an isolated pair of neutral B and Hg atoms, lowest electronic state found, relative to the separate atoms | scalar-relativistic LDA (remark: not checked against measurements) | pair interaction energy at an interatomic distance of 1.1 Å 30.59 eV | pair interaction energy at an interatomic distance of 1.2 Å 19.10 eV | pair interaction energy at an interatomic distance of 1.3 Å 11.73 eV | pair interaction energy at an interatomic distance of 1.4 Å 6.949 eV | pair interaction energy at an interatomic distance of 1.5 Å 3.850 eV | pair interaction energy at an interatomic distance of 1.6 Å 1.858 eV
isolated neutral Ru–W atom pair, lowest electronic state found, relative to the separate atoms | scalar-relativistic ωB97M-V (remark: not checked against measurements; lacks spin-orbit coupling, which matters here) | pair interaction energy at an interatomic distance of 1.1 Å 130.4 eV | pair interaction energy at an interatomic distance of 1.2 Å 76.75 eV | pair interaction energy at an interatomic distance of 1.3 Å 43.71 eV | pair interaction energy at an interatomic distance of 1.4 Å 23.55 eV | pair interaction energy at an interatomic distance of 1.5 Å 11.44 eV | pair interaction energy at an interatomic distance of 1.6 Å 4.376 eV